DFT results

Calculations on Sn4S3SeTe4 [P3m1] (+5.4% shear strain between [11-20] and [1-100]) with PBE+D3(BJ) yield an average nearest-neighbour interatomic distance of 2.748 Å, a shortest bond length from Te to its first coordination sphere of 2.923 Å and a first-shell Te bond distance (max.) of 2.947 Å.
With DFT-LDA, we obtain for ordered In0.5Al0.5ScO3 [#146] (+1% biaxial strain in the (0001) plane) an effective mass of electrons of 0.48 mₑ.
With GGA-PBE, we obtain for ilmenite-type MnGeO3 [#148] (+2% uniaxial strain along [0001]) a magnetic moment of 0.00 μB/atom.
With TPSS, we obtain for rutile-type WO2 a DOS within ~0.2 eV of EF of 0.258 states/eV per atom.
Calculations on Ce3ZrO8 [C2/m] with MACE-MPA-0+D3(BJ) (machine-learned potential) yield a cell volume per atom of 12.8 Å^3/atom.
With GGA-PBE, we obtain for In2GeS [R3m] (remark: without LO-TO splitting) a top zone-centre optical mode of 219 cm⁻¹.
Calculations on NiPt3Pd2Au2 [Fmm2] (+1.5% biaxial strain in the (010) plane) with MACE-MPA-0 (machine-learned potential) yield an E(ε) − E(0) of 6.440 meV/atom and an average in-plane stress (σxx + σyy)/2 (tensile > 0) of 4.162 GPa.
Calculations on ordered HfNiGe0.5Si0.5 [#31] with DFT-LDA yield a density of 11.19 g/cm³, an average nearest-neighbour interatomic distance of 2.445 Å, a lattice parameter a of 3.761 Å, a cell parameter along the b axis of 6.363 Å, a c-axis length of 7.131 Å and a mean first-shell distance ⟨R⟩ for the Hf site of 2.877 Å.